Computed values

According to r2SCAN meta-GGA, a neutral selenium-on-silver antisite in AgSbSe3 (space group C2/m, monoclinic) (30-atom cell, from the pure elements) has a defect formation enthalpy ΔHf of 0.85 eV. According to PET-MAD-S 1.6 (machine-learned potential), a neutral vacancy on the yttrium sublattice in Y2Pd4GaSn3 (space group P-4m2, tetragonal) (30-atom cell, from the pure elements) has a defect formation enthalpy ΔHf of 3.58 eV. According to PET-OMat-S (machine-learned potential), a neutral vacancy on the lanthanum sublattice (site 1 of 2) in La2YLuO6 (space group R3, rhombohedral) (30-atom cell, from the pure elements) has a defect formation enthalpy ΔHf of 11.92 eV. At the SOGGA level, a neutral vacancy on the niobium sublattice in TaNbW2 (space group Pmmm, orthorhombic) (32-atom cell, from the pure elements) (remark: doubtful: it includes the strain energy of another functional's geometry) shows a defect formation enthalpy ΔHf of 4.34 eV. At the r2SCAN+SOC level, a neutral Tl vacancy in CsLiTlBi (space group R3m) (32-atom cell, from the pure elements) (remark: doubtful: it includes the strain energy of another functional's geometry) shows a defect formation enthalpy ΔHf of 0.52 eV. According to BLYP, a neutral vacancy on the lead sublattice (next to 3 S and 3 Se) in MgPb2S2Se (space group P3m1, trigonal) (24-atom cell, from the pure elements) (remark: doubtful: it includes the strain energy of another functional's geometry) has a defect formation enthalpy ΔHf of 2.11 eV. According to DFT (PBEsol), a neutral vacancy on the bromine sublattice in Ca2H3Br (space group P-3m1, trigonal) (54-atom cell, from the pure elements) has a defect formation enthalpy ΔHf of 4.12 eV. According to r2SCAN meta-GGA, a neutral fluorine interstitial in Ga5AlN6 (space group C222, orthorhombic) (24-atom cell, from the pure elements) has a defect formation enthalpy ΔHf of 1.39 eV. At the r2SCAN+D3(BJ) level, a neutral gold-on-selenium antisite in AuGaSe2 (space group P4_2/m, tetragonal) (32-atom cell, from the pure elements) shows a defect formation enthalpy ΔHf of 2.48 eV. According to DFT (PBEsol), a neutral vacancy on the iridium sublattice (site 1 of 5) in Ir5Co7 (space group Pmm2, orthorhombic) (48-atom cell, Ir-rich) has a defect formation enthalpy ΔHf of 2.45 eV. At the r2SCAN meta-GGA level, a neutral nitrogen interstitial in LaY3Te4 (space group Cmmm, orthorhombic) (48-atom cell, from the pure elements) shows a defect formation enthalpy ΔHf of -2.45 eV. At the DFT (PBEsol) level, a neutral xenon interstitial in Ac3O4I (space group P4/mmm, tetragonal) (32-atom cell, from the pure elements) shows a defect formation enthalpy ΔHf of 4.04 eV. At the AM05 level, a neutral vacancy on the silicon sublattice (6-fold site) in Sc3Si5 (space group P31m, trigonal) (24-atom cell, Sc-rich) (remark: doubtful: it includes the strain energy of another functional's geometry) shows a defect formation enthalpy ΔHf of -0.01 eV. At the DFT (PBEsol) level, a neutral Bi vacancy (11-fold site) in Mg8Pt2Bi3 (space group Cmmm) (26-atom cell, from the pure elements) shows a defect formation enthalpy ΔHf of 1.24 eV. According to DFT (PBEsol), a neutral vacancy on the scandium sublattice (site 1 of 2) in YSc2In3N6 (space group P4mm, tetragonal) (48-atom cell, from the pure elements) (remark: doubtful) has a defect formation enthalpy ΔHf of 9.18 eV. At the AM05 level, a neutral vacancy on the magnesium sublattice in Mg2InAl3O8 (space group C2/m, monoclinic) (28-atom cell, from the pure elements) (remark: doubtful: it includes the strain energy of another functional's geometry) shows a defect formation enthalpy ΔHf of 8.46 eV. At the r2SCAN+SOC level, a neutral titanium-on-tin antisite in MgTi2Sn (space group P4/mmm, tetragonal) (32-atom cell, from the pure elements) shows a defect formation enthalpy ΔHf of 1.82 eV. At the DFT (PBEsol) level, a neutral lithium interstitial in Y6UO12 (space group R-3, rhombohedral) (38-atom cell, from the pure elements) shows a defect formation enthalpy ΔHf of -1.19 eV. According to r2SCAN+rVV10, a neutral vacancy on the aluminum sublattice in Ni3Cu2Al (space group P-3, trigonal) (36-atom cell, from the pure elements) has a defect formation enthalpy ΔHf of 3.49 eV. According to SevenNet-0 (machine-learned potential), a neutral vacancy on the oxygen sublattice (3-fold site) in Sc6ReO12 (space group R-3, rhombohedral) (38-atom cell, from the pure elements) has a defect formation enthalpy ΔHf of 3.70 eV. At the DFT (PBEsol) level, a neutral scandium-on-selenium antisite (site 1 of 3) in Sc5TeSe5 (space group P-1, triclinic) (33-atom cell, from the pure elements) shows a defect formation enthalpy ΔHf of 2.65 eV. According to HSE06 hybrid DFT, a neutral B interstitial in WMo2C3 (space group P-62m) (36-atom cell, from the pure elements) (remark: doubtful: it includes the strain energy of another functional's geometry) has a defect formation enthalpy ΔHf of 0.32 eV. According to BEEF-vdW, a neutral copper-on-platinum antisite (site 3 of 4) in WPt9Cu2 (space group P4/mmm, tetragonal) (48-atom cell, from the pure elements) (remark: doubtful: it includes the strain energy of another functional's geometry) has a defect formation enthalpy ΔHf of -0.18 eV. At the r2SCAN meta-GGA level, a neutral vacancy on the silicon sublattice (site 2 of 4) in Ti5Nb5Si6 (space group Cm, monoclinic) (48-atom cell, from the pure elements) shows a defect formation enthalpy ΔHf of 3.69 eV. At the rev-vdW-DF2 level, a neutral selenium-on-platinum antisite in 1T-PtSe2 (27-atom cell, Pt-rich) shows a defect formation enthalpy ΔHf of 2.18 eV. According to HSE06 hybrid DFT, a neutral vacancy on the platinum sublattice (site 1 of 3) in La2ScPt4Al3 (space group P-4m2, tetragonal) (30-atom cell, from the pure elements) (remark: doubtful: it includes the strain energy of another functional's geometry) has a defect formation enthalpy ΔHf of 2.28 eV. At the r2SCAN+D3(BJ)-ATM level, a neutral zinc-on-rhodium antisite in ScRhZn4 (space group F-43m, cubic) (24-atom cell, from the pure elements) shows a defect formation enthalpy ΔHf of 3.04 eV. According to r2SCAN meta-GGA, a neutral Ag vacancy (next to 9 Ag and 3 In) in Au3Ag5In4 (space group P3m1) (48-atom cell, from the pure elements) has a defect formation enthalpy ΔHf of 0.58 eV. According to r2SCAN+SOC, a neutral Se-on-Pt antisite (site 2 of 2) in TiPt3Se8 (space group P-3m1) (36-atom cell, from the pure elements) (remark: doubtful: it includes the strain energy of another functional's geometry) has a defect formation enthalpy ΔHf of 2.12 eV. At the DFT (PBEsol) level, a neutral Li vacancy in RbLiWO4 (space group I-4) (28-atom cell, from the pure elements) shows a defect formation enthalpy ΔHf of 5.68 eV. According to r2SCAN meta-GGA, a neutral vacancy on the tantalum sublattice (next to 8 W) in Ta4W3Ru (space group Pmmm, orthorhombic) (32-atom cell, from the pure elements) has a defect formation enthalpy ΔHf of 5.52 eV. According to r2SCAN meta-GGA, a neutral antimony interstitial in In2PSb (space group P3m1, trigonal) (36-atom cell, from the pure elements) (remark: doubtful) has a defect formation enthalpy ΔHf of 2.35 eV.